At the r2SCAN+rVV10 level, Ce-doped antipolar orthorhombic Pbca Hf₀.₅Zr₀.₅O₂ with 6.25% of the cation sites occupied by Ce (-3% biaxial strain relative to the polar phase's (111) plane, lowest-energy orientation for this phase, one Hf₁₅Zr₁₅Ce₂O₆₄ SQS cell) (remark: not checked against measurements) shows a calculated band gap (counting any defect levels) of 2.7 eV.
At the ωB97M-V//ωB97X-D3(BJ) level, the gas-phase dissociative electron attachment e⁻ + c-C3F6O → C3F5O (SMILES FC(F)(F)[C]1OC1(F)F) + F⁻ (parent molecule: hexafluoropropylene oxide) (remark: not checked against measurements) shows a thermochemical threshold energy at 0 K of 1.75 eV.
At the RPBE//rev-vdW-DF2 level, the elementary step cyclo[CCHCHCHCHCH]* + O* -> cyclo[CCCHCHCHCH]* + OH* on the Ir(211) surface (remark: not checked against measurements) shows a reaction energy (each species adsorbed separately) of 0.03 eV.
At the harmonic transition-state theory on r2SCAN+rVV10//rev-vdW-DF2 level, the surface reaction C₂H₅* + O* ⟶ CH₃CH* + OH* on the Co(0001) slab (remark: the same calculation in rev-vdW-DF2 missed its lab check on barriers) shows a log10 of the forward rate constant in s⁻¹ (200 °C, per site at unit coverages) of 1.2, a log10 of the forward rate constant in s⁻¹ (300 °C, per site at unit coverages) of 3.3, a log10 of the forward rate constant in s⁻¹ (400 °C, per site at unit coverages) of 4.9 and a log10 of the backward rate constant in s⁻¹ (300 °C, per site at unit coverages) of 4.9.
According to DLPNO-CCSD(T)/CBS//B3LYP-D4 plus ωB97M-V/SMD solvation, the aqueous reaction Si(CH3)3(OSi(OH)3) + H2SO4 → Si(CH3)3(OS(O)2(OH)) + Si(OH)4 (purely implicit solvation in pure water, undissociated molecules at 1 M) (remark: checked against only a few measurements) has a Gibbs energy of reaction at 25 °C of -5.2 kJ/mol.
At the HSE06 level, a Te substitutional on O (Te(O)) in m-hafnium(IV) oxide (O sublattice position coordinated by 3 Hf atoms, mean separation 2.08 Å, total spin magnetization 0 μB (charge state +2), 1 μB (charge state +1)) (remark: it has rearranged away from the named sites; one charge is never the lowest (negative U); the host also self-traps holes; such barriers missed their lab check, and real ones can be far lower) shows a classical capture barrier from the configuration-coordinate curves (hole capture at charge +1) of 0.60 eV and a Marcus capture barrier (hole capture at charge +1) of 0.31 eV.
At the r2SCAN+rVV10 level, Hf₀.₅Zr₀.₅O₂ + 6.25 at.% La (cation basis), orthorhombic Pbca, antipolar, with 1.56% of O sites empty to balance the dopant charge (-1% biaxial strain relative to the polar phase's (001) plane, lowest-energy orientation for this phase, one Hf₁₅Zr₁₅La₂O₆₃ SQS cell) shows an effective coordination number of La of 6.5, a mean bond length of La of 2.385 Å, an effective coordination number of Hf of 6.8, a mean bond length of Hf of 2.129 Å, an effective coordination number of Zr of 6.6 and a mean bond length of Zr of 2.141 Å.
At the PBEsol on r2SCAN+rVV10 geometries level, a slab model of the tetragonal ZrO₂ (001) surface (P42/nmc, free-standing, 6 cation layers) (hkl in the 3.6 × 3.6 × 5.2 Å cell setting, NH-for-O substitution at 2 per 26 Å² on each face) (remark: not checked against measurements; sensitive to the arrangement of H) shows a magnitude of the difference between its faces' vacuum levels of 0.00 eV.
At the r²SCAN level, a Ga atom (bonded to 4 O; 3.75 Å from the defect) at an O vacancy (charge +2; the missing O was bonded to 1 In, 1 Ga and 1 Zn; nearest metals Zn at 1.7 Å, In at 2.1 Å, Ga at 2.9 Å, Zn at 3.2 Å and Zn at 3.5 Å) in a-InGaZnO₄ (cooling rate 270 K/ps) (remark: not checked against measurements; a learned potential made the glass; includes a lasting rearrangement of the glass; without the cell's charged background, about 0.2 eV higher per unit of positive charge; with the core hole its sign may differ) shows an initial-state Ga 1s binding-energy shift (relative to its element's mean in the defect-free film) of 0.28 eV and an initial-state Ga 1s binding-energy shift (relative to the same atom without the defect) of 0.22 eV.
According to HSE06, a Ge substitutional on W (Ge(W)) in 2H-tungsten(IV) selenide (remark: a lower state may be missing; a charge may not be stable) has a transition level above valence band (+1/0) of 0.16 eV, a transition level below conduction band (+1/0) of 1.35 eV, a transition level above valence band (0/-1) of 0.39 eV and a transition level below conduction band (0/-1) of 1.12 eV.
According to r2SCAN with half a core hole, an O atom (of a hydroxyl; neighbours Ga at 1.94 Å (which has 4 O), Zn at 2.06 Å (4 O); H at 0.972 Å; 0.97 Å from the defect) at interstitial H (charge +1; as a hydroxyl; nearest metals Ga at 2.4 Å, Zn at 2.7 Å, Zn at 2.8 Å, Zn at 2.9 Å and Ga at 3.0 Å) in amorphous In-Ga-Zn oxide (In:Ga:Zn = 3:1:1) (1 eV broadening, energy scale calibrated to ZnO's measured peak) (remark: not checked against measurements; a learned potential made the glass) has a peak cross-section of the O K-edge absorption (1st of 2 peaks) of 1.42 Mb and a peak cross-section of the O K-edge absorption (2nd of 2 peaks) of 0.75 Mb.
According to r²SCAN, oxygen interstitial defect in amorphous In-Ga-Zn oxide of metal composition In:Ga:Zn = 10:1:1 (at a site where it rests at charge 0 as a peroxide ion, with O bonded to In at 2.12 Å, Ga at 2.15 Å, and O bonded to In at 2.17 Å, In at 2.18 Å, Fermi level at the conduction band minimum, against ½O2) (remark: a learned potential made the glass; not checked against measurements, and a related check on crystals missed; a single hole may be bound too weakly; one site in one model; a lower form of another sort isn't counted) has a formation energy (charge -1) of 0.34 eV.
According to optB88-vdW//rev-vdW-DF2, the surface reaction CH₂CCHC* + O* ⟶ CHCCHC* + OH* on the Ru(0001) slab (remark: not checked against measurements) has a reaction energy (each species adsorbed separately) of 0.53 eV.
At the harmonic transition-state theory on r2SCAN+rVV10//rev-vdW-DF2 level, the reaction CH2CC* → CHCC* + H* on Co/Si-terminated CoSi(100) (remark: the same calculation in rev-vdW-DF2 missed its lab check on barriers; the slab's lower magnetic state isn't used) shows a log10 of the forward rate constant in s⁻¹ (200 °C) of 4.2, a log10 of the forward rate constant in s⁻¹ (300 °C) of 5.6, a log10 of the forward rate constant in s⁻¹ (400 °C) of 6.7 and a log10 of the backward rate constant in s⁻¹ (300 °C, per site at unit coverages) of 7.4.
According to HISS, N on O's site in amorphous In-Zn oxide (In:Zn = 5:1) (at an O site originally bonded to Zn at 2.07 Å, In at 2.16 Å, In at 2.19 Å, In at 2.33 Å) (remark: a learned potential made the glass; not checked against measurements, and a related check on crystals missed; a single hole may be bound too weakly; one site in one model; includes a lasting rearrangement of the glass) has a transition level below conduction band (+1/0) of 0.53 eV and a transition level above valence band (+1/0) of 2.28 eV.
At the HSE06-D3(BJ)//r2SCAN+rVV10 level, tris(acetylacetonato)ruthenium adsorbed on amorphous TiO₂ with 4.1×10¹⁴ OH/cm² (in-plane cell area 1.46 nm²) (remark: not checked against measurements; a lower, reacted state exists; one patch of a glass that a learned potential made) shows a molecular adsorption energy (negative if bound) of -1.70 eV.
According to ωB97M-V//ωB97X-D3(BJ), the gas-phase ligand exchange Pt(MeCp)(CH3)3 + Zn(C2H5)2 → Pt(C2H5)(MeCp)(CH3)2 + Zn(C2H5)(CH3) has a Eckart tunneling factor at the highest transition state (100 °C) of 1, a Eckart tunneling factor at the highest transition state (200 °C) of 1, a Eckart tunneling factor at the highest transition state (300 °C) of 1 and a Eckart tunneling factor at the highest transition state (400 °C) of 1.
At the RPBE ΔSCF on r2SCAN+rVV10 geometries level, a Ni atom (bonded to 8 C) of intact adsorbed NiCp2 on pristine NiSi(010) in the Pnma setting with b as the smallest lattice parameter (at a coverage of 0.89/nm²) (remark: not checked against measurements; the thin slab distorts; the surface is metastable, as it has a lower form; partly dissociated, with a bond stretched by over 18%; a charge-transfer final state, so the main line may lie higher; less sure for a transition metal in a compound) shows a core-level Ni 2p3/2 binding-energy shift (relative to Ni bonded to 4 C in gaseous Ni(CO)4, after adding the adsorbate-free surface's work function) of -3.88 eV.
At the a collision-limit estimate on CCSD(T)//PBE0-D3(BJ) with Lindemann falloff level, the gas-phase reaction CoF2 → CoF + F (remark: not checked against measurements; the program warned about an electronic state; a large T1 diagnostic) shows a log10 of an upper bound on the rate constant in s⁻¹ (300 °C, in 100 Pa of N2) of -37.0.
At the a collision-limit estimate on PBE0-D3(BJ) level, the gas-phase reaction CH2I2 → CH2I + I (remark: not checked against measurements) shows a log10 of an upper bound on the high-pressure rate constant in s⁻¹ (200 °C) of -5.8, a log10 of an upper bound on the high-pressure rate constant in s⁻¹ (300 °C) of -1.9 and a log10 of an upper bound on the high-pressure rate constant in s⁻¹ (400 °C) of 0.9.
At the ωB97M-V//PBE0-D3(BJ) in PySCF level, the gas-phase reaction AlMeCl2 + HF → AlMeFCl + HCl (remark: not checked against measurements; the saddle lies below the separated products; the reactants first form a complex; the barrier from the reactants' complex may be much higher) shows an activation enthalpy at 298 K (one step, from separated reactants) of -38.7 kJ/mol.
According to r2SCAN-D4//ωB97X-D3(BJ), the gas-phase dissociative ionization e⁻ + RuCl3Br → RuCl3⁺ + Br + 2 e⁻ (remark: not checked against measurements; a ground state's spin is unsure) has a thermochemical threshold energy at 0 K of 11.41 eV.
According to ωB97M-V//ωB97X-D3(BJ), the gas-phase dissociative electron attachment e⁻ + Ru(CO)3(NCMe) → Ru(CO)2(NCMe)⁻ + CO (NCMe: acetonitrile) (remark: not checked against measurements) has a thermochemical threshold energy at 0 K of 0.83 eV.
According to transition-state theory on optB88-vdW//r2SCAN+rVV10, MoO2Cl2 adsorbed on a full inhibitor layer of 3-hexyne (bound by hexyne → C6H9* + ½ H2; 3.0 per nm²), less one molecule per cell, on clean (111) surface of platinum (in-plane cell area 1.67 nm²) (remark: not checked against measurements; with estimated vibrations) has a Arrhenius activation energy of molecular desorption (400 °C) of 1.15 eV, a log10 of the rate constant of molecular desorption in s⁻¹ (250 °C) of 6.3, a log10 of the rate constant of molecular desorption in s⁻¹ (400 °C) of 8.8 and a log10 of the rate constant of molecular desorption in s⁻¹ (550 °C) of 10.3.
At the r²SCAN level, oxygen vacancy in amorphous mixed In–Zn oxide, metal ratio In:Zn = 1:1 (model 5 (162 atoms/cell), Fermi level at E_C, reservoir ½O₂) (remark: a learned potential made the glass; not checked against measurements; corrected for the glass's own relaxation) shows a lowest formation energy plus long-range migration barrier (charge +2) of 2.69 eV.
According to r²SCAN, B on the Si site at the coincidence interface between tetragonal WSi₂(110) and Ti-terminated TiN(111) (solute at an Si site, 0.5 Å from the interface plane, 0.71 nm² of interface per solute atom, matching 4:9 surface unit cells, rotated 0.2°, TiN at 1.2% and 0.4% strain) (remark: not checked against measurements; an idealized interface, with no sites tried inside the TiN) has a segregation energy from a substitutional site in bulk WSi2 (negative if bound) of -0.44 eV.
According to rev-vdW-DF2, PF₂ on Ru/Si-terminated RuSi(110) (CsCl prototype) has a net Bader charge on the adsorbate of -0.13 e, a work function change on adsorption (one adsorbate per 0.97 nm²) of 0.25 eV and a highest harmonic wavenumber of the adsorbate of 791 cm-1.
According to GGA-PBEsol, anatase TiO2 with 1 Pb for Ti and 1 O vacancy in 16 formula units (lowest arrangement found, stress-free) (remark: the same calculation in r2SCAN+rVV10 missed its lab check; the rutile cell is partly reconstructed; the rutile cell can't hold a distortion that may lower it; these methods wrongly put other TiO2 phases below rutile) has an energy relative to the rutile phase of -55.9 meV per formula unit.
According to GGA-PBEsol, a supported cluster of 3 platinum atoms on bare β-Si₃N₄(0001) (lowest total energy among the structures sampled, no cluster-surface reaction) (remark: the same calculation in r2SCAN+rVV10 missed its lab check; a much lower form may have been missed; the program warned about an electronic state; the surface is metastable, as it has a lower form) has a binding energy per atom against free atoms (positive if bound) of 6.14 eV.
According to r2SCAN on r2SCAN+rVV10 geometries, S-site-doped 2H-MoS₂ (P63/mmc) with an atomic ratio As/(S + As) of 2.08% (7.7×10²⁰ cm⁻³) (ordered uncharged dopants in a bulk layered crystal, r2SCAN+rVV10-optimized lattice of the undoped material, spin-orbit effects ignored) (remark: not checked against measurements) has a number of free holes per dopant of 1.
At the transition-state theory on HSE06-D3(BJ)//r2SCAN+rVV10 level, the reaction O-H* + RuO4 → O-RuO3(OH)* at a full inhibitor layer of HCOOH (bound by HCOOH + OH* → CHO2* + H2O; 4.1 per nm²), less one molecule per cell, on amorphous SiO₂ with 4.1×10¹⁴ OH/cm² (1.45 nm² periodic slab, gas held at 10 Pa) (remark: not checked against measurements; its electronic state is in doubt; one patch of a glass that a learned potential made; the product can fall back, so it assumes a further step that takes 1 s; the slab has a lower form; with estimated vibrations) shows a log10 of the net rate per site in s⁻¹, ignoring competing reactions (150 °C) of -25.4, a log10 of the net rate per site in s⁻¹, ignoring competing reactions (250 °C) of -22.9 and a log10 of the net rate per site in s⁻¹, ignoring competing reactions (350 °C) of -21.2.
At the r2SCAN+rVV10 level, a full inhibitor layer of ethanethiol (bound by EtSH → C2H5S* + ½ H2) on clean (110) surface of molybdenum (lateral cell area 1.54 nm², 5.9 molecules per square nanometre) shows a diameter of the widest opening once the most weakly held molecule is removed of 0.9 Å, a fraction of the surface covered by the molecules' van der Waals spheres of 0.97, a diameter of the widest opening of 0.5 Å and a mean height of the molecules' top atoms above the surface of 5.4 Å.